DFT-r2SCAN predicts that cubic TiTa3N4 (Pm-3m) has a permittivity at 633 nm (ε1) of -25 and a permittivity at 633 nm (ε2) of 6.1.
DFT-r2SCAN predicts that triclinic LaNiCu2 (P-1) has an elastic constant (C45) of 0.9 GPa, an elastic constant (C46) of 2.5 GPa and an elastic constant (C56) of -0.5 GPa.
r2SCAN+rVV10 gives triclinic La12Mn3Al4Se28 (P1) a volume of 26.0 Å³/atom.
DFT-r2SCAN predicts that rhombohedral Au (R-3m) has a states at the Fermi level of 0.27 per eV per atom.
DFT-r2SCAN predicts that tetragonal BaPd2SnAs (P4/nmm) has a states at the Fermi level per eV per atom of its element (Ba 5d) of 0.45, a states at the Fermi level per eV per atom of its element (Pd 4d) of 0.36, a states at the Fermi level per eV per atom of its element (Sn 5s) of 0.069, a states at the Fermi level per eV per atom of its element (Sn 5p) of 0.40, a states at the Fermi level per eV per atom of its element (As 4s) of 0.032 and a states at the Fermi level per eV per atom of its element (As 4p) of 0.69.
DFT-r2SCAN predicts that monoclinic TiPd8In2 (C2/m) has a mean interband ε2 from 800 to 2500 nm of 48.
r2SCAN+rVV10 predicts that rhombohedral Cs2Zr7CI18 (R-3) has an electron density of states mass of 4.9 m_e, an effective density of conduction states at 300 K of 2.7e+20 per cm³, a distance to the next conduction band of 0.00 eV, a hole mass of 4.4 m_e, a hole density of states mass of 4.3 m_e and an effective density of valence states at 300 K of 2.2e+20 per cm³.
DFT-r2SCAN gives tetragonal ReGa3 (P4_2/mnm) an interband ε2 (0.5 eV) of 29, an interband ε2 (0.75 eV) of 11, an interband ε2 (1 eV) of 3.1, an interband ε2 (1.25 eV) of 5.2, an interband ε2 (1.5 eV) of 12 and an interband ε2 (2 eV) of 8.4.
DFT-r2SCAN predicts that hexagonal Mg3AuGa3Ge2 (P-62m) has an interband ε2 (0.5 eV) of 19, an interband ε2 (0.75 eV) of 28, an interband ε2 (1 eV) of 33, an interband ε2 (1.25 eV) of 29, an interband ε2 (1.5 eV) of 34 and an interband ε2 (2 eV) of 43.
DFT-r2SCAN predicts that orthorhombic Bi2ZrF11 (Ibam) has an electrons per atom (filled shells, F 2p) of 5.6 and a band centre from the Fermi level (filled shells, F 2p) of -2.95 eV.
r2SCAN+rVV10 gives monoclinic Y6BiSb2Se3 (C2/m) an elastic constant (C44) of 76.3 GPa, an elastic constant (C55) of 35.3 GPa, an elastic constant (C66) of 33.3 GPa, an elastic constant (C15) of 19.2 GPa, an elastic constant (C25) of -12.0 GPa and an elastic constant (C35) of -9.3 GPa.
r2SCAN+rVV10 shifted to the HSE06 gap gives monoclinic Na3La2NpSe6 (C2/m) a refractive index at long wavelengths of 2.37, an electronic permittivity of 5.61, a refractive index at 589 nm of 2.60, a birefringence at long wavelengths of 0.204, a birefringence at 589 nm of 0.376 and an onset of direct absorption at 1 per μm of 2.29 eV.
r2SCAN shifted to the HSE06 gap predicts that orthorhombic Zn2InPN4 (Pmn2_1) has a refractive index at long wavelengths of 2.22, an electronic permittivity of 4.94, a refractive index at 589 nm of 2.29, a birefringence at long wavelengths of 0.043, a birefringence at 589 nm of 0.053 and a Abbe number of 24.
r2SCAN with spin–orbit coupling gives CdAl4S7 (Pmn21) a valence spin splitting of 0.00 meV and a conduction spin splitting of 0.00 meV.
DFT-r2SCAN gives UOs3B2 (P6/mmm) a bulk modulus of 294 GPa.
DFT-r2SCAN predicts that tetragonal Au2Al2Bi (I4/mmm) has a resistivity times mean free path along worst axis of 16.4 ×10⁻¹⁶ Ω m².